First-principles data

1. Pb4SSe3 (Imm2), Sb substituting for Pb (site 2 of 3), 1 in 16: optB88-vdW (remark: doubtful: it includes the strain energy of another functional's geometry) substitution energy E_sub 1.32 eV
2. Mg2Hg3Zn2Te7 (P1), In substituting for Zn (site 1 of 2), 1 in 4: PBEsol (remark: doubtful) substitution energy E_sub 0.73 eV
3. Au3 Ni13 (Amm2), platinum atom occupying a gold lattice site (Pt_Au) (next to 2 Au and 10 Ni), site fraction 1/6: PBEsol substitution energy E_sub -0.59 eV
4. SrMoN3 (P1), As substituting for N (site 4 of 6), 1 in 18: r2SCAN substitution energy E_sub 2.48 eV
5. Cu2 Rb2 S1 Te1 (Amm2), arsenic atom occupying a sulfur lattice site (As_S), site fraction 1/6: LDA (remark: doubtful: it includes the strain energy of another functional's geometry) substitution energy E_sub 2.47 eV
6. sulphotsumoite (Bi3Te2S), bromine atom occupying a sulfur lattice site (Br_S), site fraction 1/6: optB86b-vdW (remark: doubtful: it includes the strain energy of another functional's geometry) substitution energy E_sub -0.33 eV
7. Au1 Cl1 Rb2 (R-3m), selenium atom occupying a chlorine lattice site (Se_Cl), site fraction 1/7: PBEsol substitution energy E_sub 3.29 eV
8. Hf3 N7 Nb1 Zr3 (Cm), chlorine atom occupying a nitrogen lattice site (Cl_N) (site 5 of 7), site fraction 1/21: LDA (remark: doubtful: it includes the strain energy of another functional's geometry) substitution energy E_sub 5.12 eV
9. S7 Se1 V2 W2 (P3m1), arsenic atom occupying a sulfur lattice site (As_S) (site 6 of 7), site fraction 1/21: HSE06+D3(BJ) (remark: doubtful: it includes the strain energy of another functional's geometry) substitution energy E_sub 2.39 eV
10. As4 Ca2 Nb1 Ni3 (C222), phosphorus atom occupying an arsenic lattice site (P_As) (site 3 of 3), site fraction 1/12: PET-OMAD-S (machine-learned potential) substitution energy E_sub -0.50 eV
11. SrSnO3 (strontium tin oxide) (Imma), iridium atom occupying a strontium lattice site (Ir_Sr), site fraction 1/8: MS-B86bl (remark: doubtful: it includes the strain energy of another functional's geometry) substitution energy E_sub 10.91 eV
12. Co3 Fe1 Ni1 (R3m), chromium atom occupying an iron lattice site (Cr_Fe), site fraction 1/7: r2SCAN (remark: doubtful) substitution energy E_sub 0.66 eV
13. Hf1 Se2 Ta1 Te2 (P2/m), bismuth atom occupying a hafnium lattice site (Bi_Hf), site fraction 1/4: MACE-MPA-0 (machine-learned potential) (remark: doubtful: it includes the strain energy of another functional's geometry) substitution energy E_sub 3.09 eV
14. Br1 F2 Na1 (P63/mmc), tellurium atom occupying a bromine lattice site (Te_Br), site fraction 1/8: r2SCAN (remark: doubtful: the cell's symmetry or starting geometry may have kept it from a lower structure) substitution energy E_sub 0.27 eV
15. Ag2 La5 Sn1 (I4/mcm), potassium atom occupying a lanthanum lattice site (K_La) (12-fold site), site fraction 1/20: r2SCAN substitution energy E_sub 1.21 eV
16. Cu1 Ni3 (Pmm2), gold atom occupying a nickel lattice site (Au_Ni) (site 1 of 3), site fraction 1/24: r2SCAN+rVV10 (remark: doubtful: it includes the strain energy of another functional's geometry) substitution energy E_sub 0.37 eV